With SevenNet-0 (machine-learned potential), we obtain for a 2D sheet of PtTe a lowest zone-center optical phonon frequency (negative if imaginary) of 67.03 1/cm.

Calculations on CsAu3O2 (space group P-3m1) (biaxial ε∥ = -2.25%, (10-10) plane) with DFT-PBE yield a lowest zone-center optical phonon frequency (negative if imaginary) of 23.89 1/cm, a one-third of the trace of the high-frequency dielectric tensor of 4.294 and a static refractive index n(0) averaged over directions of 2.072.

With PBE+D3(BJ), we obtain for chalcopyrite CdSiAs2 (space group I-42d) (+3% biaxial strain in the (001) plane) a lowest zone-center optical phonon frequency (negative if imaginary) of 42.16 1/cm.

Calculations on HfSn3O8 (space group Pmmm) (+4.5% biaxial strain in the (010) plane, other dimensions held) with DFT-PBEsol yield a lowest zone-center optical phonon frequency (negative if imaginary) of 62.91 1/cm.

With DFT-PBEsol, we obtain for barium antimonate (BaSb2O6) (space group P-31m) (biaxial ε∥ = -3.6%, (11-20) plane) a lowest zone-center optical phonon frequency (negative if imaginary) of 100.8 1/cm, a one-third of the trace of the high-frequency dielectric tensor of 3.559 and a static refractive index n(0) averaged over directions of 1.887.

With MEAM (force field), we obtain for PtNi5 (space group P2/m) a lowest zone-center optical phonon frequency (negative if imaginary) of 100.3 1/cm.

With GFN1-xTB (tight binding), we obtain for hcp ruthenium metal (space group P63/mmc) (biaxial ε∥ = +2%, (0001) plane) a lowest zone-center optical phonon frequency (negative if imaginary) of 153.6 1/cm.

With PET-MAD-S 1.6 (machine-learned potential), we obtain for PbCdTe2 (space group P-4m2) a lowest zone-center optical phonon frequency (negative if imaginary) of 20.95 1/cm.

With DFT (r2SCAN), we obtain for Hf3SnO8 (space group P-43m) a lowest zone-center optical phonon frequency (negative if imaginary) of 111.9 1/cm, a one-third of the trace of the high-frequency dielectric tensor of 4.729, a static refractive index n(0) averaged over directions of 2.175 and an extraordinary minus ordinary refractive index of 0.000.

With DFT-PBE, we obtain for HfNiSi (space group F-43m) (biaxial ε∥ = -1.5%, (001) plane) a lowest zone-center optical phonon frequency (negative if imaginary) of 239.4 1/cm.

With PET-OMat-S (machine-learned potential), we obtain for Cs2AuScCl6 (space group P-3m1) a lowest zone-center optical phonon frequency (negative if imaginary) of -60.09 1/cm.

With SevenNet-0 (machine-learned potential), we obtain for LaZrFe4Si4 (space group C2/m) a lowest zone-center optical phonon frequency (negative if imaginary) of 100.5 1/cm.

With MACE-MPA-0 (machine-learned potential), we obtain for ε-HfH2 (space group I4/mmm) (remark: doubtful: it relaxed to a cell whose proportions differ from the given one's by over 8%) a lowest zone-center optical phonon frequency (negative if imaginary) of 963.6 1/cm.

Calculations on InGaN2 (space group P-4m2) (+1% biaxial strain in the (001) plane) with DFT (LDA) yield a lowest zone-center optical phonon frequency (negative if imaginary) of 148.4 1/cm.

With DFT (LDA), we obtain for cadmium(II) sulfide (CdS) (space group P63mc) (at the lattice parameters of CdSe) a lowest zone-center optical phonon frequency (negative if imaginary) of 50.47 1/cm.

Calculations on AlGaAs2 (space group P3m1) with RPBE yield a lowest zone-center optical phonon frequency (negative if imaginary) of 65.12 1/cm.